Calculated properties

BeAl<sub>2</sub>SiN<sub>4</sub> in Pc, No. 7 was studied in r²SCAN+rVV10, where its calculated density equals 3.28 g/cc, its energy above the lowest-energy combination of other phases equals 20 meV per atom and its atomisation energy per atom equals 5.97 eV per atom.
Within r²SCAN+DMFT at 600 K with a fixed double counting, paramagnetic, TiNiGe in Pnma, No. 62 is found to have a calculated paramagnetic-phase band gap from dynamical mean-field theory of 0.0 eV, a maximum instantaneous local moment along a single axis (DMFT) of 1.59 μB and a maximum persistent local magnetic moment along one axis in the paramagnetic state (DMFT) of 0.00 μB.